Calculated properties

HSE06 hybrid DFT predicts that tetragonal Zr7Mo (P4/mmm) (lattice fixed to that of Ta7Mo) has a computed band gap of 0.0 eV.
HSE06+BSE gives orthorhombic Si2CN4 (Aea2) (under uniaxial strain of +2.4% in the [100] direction, other dimensions fixed) a binding energy of the first direct exciton of 1.610 eV, an optical gap (lowest bright exciton) of 5.358 eV and a RI at 589 nm (incl. excitons) of 1.900.
r2SCAN meta-GGA predicts that Rb2AuCuSe2 (C2/m) (+1% uniaxial strain along [001]) has a lattice constant a of 15.23 Å, a cell length b of 5.115 Å, a unit cell dimension c of 5.314 Å, a calculated density of 4.728 g/cc, a mean distance to the closest neighbouring atom of 2.704 Å and a shortest Rb–neighbor distance in the first coordination shell of 3.466 Å.
r2SCAN meta-GGA gives rhombohedral AgIn2 (R-3m) a lowest zone-center optical phonon frequency (negative if imaginary) of 37.42 cm⁻¹.
DFT (PBEsol) gives Pd2Tl3 (P-3m1) a near-Fermi-level density of states (DOS, window half-width ≈ 0.2 eV) of 0.291 states/eV per atom, an arithmetic mean of the Voigt and Reuss shear moduli of 25.03 GPa, a Hill-averaged Young's modulus of 68.21 GPa, an elastic modulus C11 of 107.0 GPa, an elastic modulus C12 of 70.21 GPa and an elastic modulus C13 of 60.68 GPa.
r2SCAN meta-GGA predicts that rhombohedral BaSrS2O6 (R-3) has a volume per atom of 17 Å3/atom.
r2SCAN+D3(BJ)-ATM gives orthorhombic LaLu3O4F4 (Imm2) an E_form of -3.8 eV/atom.
PET-MAD-S 1.6 (machine-learned potential) predicts that BaAgGaSn2 (I-4m2) has a volume per atom of 27 Å3/atom.
PET-OMat-S (machine-learned potential) predicts that monoclinic CuBi2VO6 (C2/m) has a lowest zone-center optical phonon frequency (negative if imaginary) of -68.78 cm⁻¹.
r2SCAN meta-GGA gives orthorhombic PdPtGeSi (Pmc21) a near-Fermi-level density of states (DOS, window half-width ≈ 0.2 eV) of 0.237 states/eV per atom.
MACE-MPA-0 (machine-learned potential) gives orthorhombic GaInPSb (I212121) a lowest zone-center optical phonon frequency (negative if imaginary) of 59.54 cm⁻¹.
DFT (PBEsol) predicts that hexagonal Y3NiCu2Al3 (P-62m) has a room-temperature resistivity of 51 μΩ·cm.
DFT (PBEsol) gives monoclinic Ag2B2S3Se (C2) (remark: doubtful) a hole conductivity effective mass (directional harmonic mean) of 0.834 m₀.
v2-sregTM gives YRhIn2 (Cmcm) a near-Fermi-level density of states (DOS, window half-width ≈ 0.2 eV) of 0.552 states/eV per atom.
PET-MAD-S 1.6+D3(BJ) (machine-learned potential) predicts that rhombohedral YZnPO (R-3m) (shear strain of +2.25% between the [1-100] and [11-20] directions) (remark: without LO-TO splitting) has a highest optical phonon frequency at Γ of 465 cm⁻¹.
rev-vdW-DF2 gives Fe2Sb2O7 (C2/m) (remark: not the ground state; doubtful: it includes the strain energy of another functional's geometry) an E_form of -1.2 eV/atom.
SG4 gives Ba8P4SO (C2/m) (remark: doubtful) a conduction-band effective mass of 0.48 m₀.
PET-MAD-S 1.6 (machine-learned potential) gives tetragonal Pb4ZnS3Se2 (I4mm) an E_form of -0.6 eV/atom.
HSEsol gives monoclinic ScHfTi2O4 (P2/m) a computed band gap of 0.0 eV.
r2SCAN+rVV10 predicts that trigonal Zr2Sn2PtS10 (P-3m1) has a computed band gap of 0.9 eV.
r2SCAN-L gives Sc2SbAs (R-3m) an E_form of -1.3 eV/atom.
DFT (PBEsol) gives In2B6N5P3 (P3m1) a volume per atom of 10 Å3/atom.
DFT (PBEsol) predicts that rhombohedral Nb2W2C3 (R3m) has a volume per atom of 12 Å3/atom.
r2SCAN meta-GGA gives monoclinic Ta2VCN2 (Pm) an electron-phonon coupling parameter of 0.405 and an electron MFP at 300 K of 6.454 nm.